Calculated properties

compound; symmetry; case; method; remark; result
HfTiGe2O8; P2; Ga substituting for Ge (site 1 of 2), 1 in 8; HSE06 hybrid DFT; -; calculated electronic gap between occupied and empty levels 0.000 eV
C3N2H4I; C2/m; sheet, 2 layers; r2SCAN+D4; -; calculated Eg^dir 2.879 eV
Pb2AlNbO6; Fm-3m, cubic; bismuth dopant on a lead site, 1 in every 8 substituted; DFT (PBEsol); -; substitution energy E_sub 1.74 eV
Au12InSi; R-3; -; r2SCAN meta-GGA; doubtful: it relaxed to a cell whose proportions differ from the given one's by over 8%; mean atomic volume 18.2 Å3/atom
Ge2Bi2Se5; Cm; -; DFT (PBEsol); -; calculated Eg 0.27 eV
Zr6Al2P; P-62m; -; DFT (PBEsol); -; formation energy from the elements -0.64 eV per atom
MgCu2SnTe4; I-42m, tetragonal; bismuth dopant on a tin site, 1 in every 4 substituted; DFT (PBEsol); -; substitution energy E_sub 0.74 eV
Bi2Sb2STe5; P2/m, monoclinic; atomically thin sheet, 1 monolayer; PET-OMat-S+D3(BJ) (machine-learned potential); -; formation energy from the elements -0.13 eV per atom
Hg3InGa2Te3I3; P31m, trigonal; -; r2SCAN+D3(BJ); -; bulk modulus K 21 GPa
YGaAl2; P4/mmm, tetragonal; thallium dopant on an aluminum site, 1 in every 16 substituted; PET-MAD-S 1.6 (machine-learned potential); -; substitution energy E_sub 0.42 eV
TiCu2Al; P4mm, tetragonal; neutral vacancy on the aluminum sublattice (site 2 of 3), 48-atom host supercell; r2SCAN meta-GGA; -; "mean radial shift ⟨Δr⟩ of the defect's first neighbours (negative if inward) -0.076 angstrom; largest displacement of a host atom 0.169 angstrom"
Sc3Co2Pd (110) surface; P4/mmm, tetragonal; d_slab = 4.4 Å; HSE06 hybrid DFT; -; E_vac − EF 3.76 eV
9M-BaIrO3; -; copper dopant on an iridium site (site 2 of 4), 1 in every 6 substituted; r2SCAN meta-GGA; -; substitution energy E_sub 0.30 eV
HfZrAsP; P-3m1, trigonal; -; vdW-DF3-opt2; doubtful: it includes the strain energy of another functional's geometry; formation energy from the elements -1.31 eV per atom
Cs2UBr6; Fm-3m, cubic; -; MGGAC; doubtful; "DOS within ~0.2 eV of EF 0.809 states/eV per atom; spin polarisation of the electronic states near the Fermi level 100 %"
CuPS; Pnma; (010) surface, 5.3 Å film; DFT-LDA; -; electron affinity χ 3.96 eV
CoNi3Cu4; Cmm2, orthorhombic; neutral nickel antisite on the copper site (site 3 of 3), 32-atom host supercell; DFT (PBEsol); -; "DOS within ~0.4 eV of EF 1.102 states/eV per atom; spin polarisation of the electronic states near the Fermi level -51.77 %; total magnetization of the cell 11.29 μ_B; maximum spin magnetic moment on a single atom 1.626 μ_B"
ilmenite-type CaSnO3; -; iron dopant on a tin site, 1 in every 8 substituted; DFT (PBEsol); -; substitution energy E_sub 2.56 eV
Sc2HfPd3Ge3; Amm2; -; r2SCAN meta-GGA; -; "length of lattice vector a 3.867 angstrom; unit cell dimension b 11.70 angstrom; cell length c 6.771 angstrom"
Ti4SiN2; Cmcm, orthorhombic; -; PBEsol+DMFT; -; "largest long-lived d-shell local moment in the paramagnetic state 0.114 μ_B; largest instantaneous d-shell magnetic moment 1.553 μ_B"
BaAlSiF; P4/nmm, tetragonal; -; HISS; -; calculated Eg 0.00 eV
Y2MnIr4Si3; P-4m2, tetragonal; scandium dopant on an yttrium site, 1 in every 8 substituted; PET-OMat-S (machine-learned potential); not the ground state; substitution energy E_sub 0.55 eV
InGaO2; R-3m; (11-20) surface, 9.0 Å film; TASK; -; E_vac − E_VBM 3.88 eV
MgGa; P-6m2, hexagonal; germanium dopant on a gallium site, 1 in every 18 substituted; HSE06 hybrid DFT; doubtful; DOS within ~0.4 eV of EF 0.308 states/eV per atom
In3Ga3P2As4; P3m1, trigonal; cadmium dopant on an indium site (next to 4 P), 1 in every 9 substituted; r2SCAN meta-GGA; -; "length of lattice vector a 4.089 angstrom; cell length c 20.41 angstrom; mean distance between the dopant and its 4 nearest neighbours 2.539 angstrom; ΔV/V (per-atom volumes) -0.231 %"
Ta2NbVN4; P-6m2; (11-20) surface, 7.2 Å film; r2SCAN+rVV10; doubtful; E_vac − EF 4.31 eV
Fe6GeSi; P4/mmm, tetragonal; -; DFT (PBEsol); -; "length of lattice vector a 3.557 angstrom; cell length c 7.093 angstrom"
HFeO2; P1, triclinic; cobalt dopant on an iron site (site 2 of 2), 1 in every 16 substituted; rVV10; -; "total magnetization of the cell 5 μ_B; maximum spin magnetic moment on a single atom 3.575 μ_B"
KBiSeTe; R3m; (11-20) surface, 4.4 Å film; HISS+SOC; -; calculated Eg^dir 2.044 eV
YCuAs2 (100) surface; I4/mmm, tetragonal; d_slab = 7.7 Å; DFT (PBEsol); -; E_vac − EF 4.47 eV
Ni2AuAgSn4; C2/m; (010) surface, 10.2 Å film; DFT-LDA; -; E_vac − EF 4.58 eV
hexagonal β-CuCNS; -; tellurium dopant on a sulfur site, 1 in every 8 substituted; HSE06 hybrid DFT; doubtful: it includes the strain energy of another functional's geometry; substitution energy E_sub 0.92 eV